Calculated properties

CsLaCu2P2 (space group P-3m1) by r2SCAN meta-GGA -> E_form -0.82 eV per atom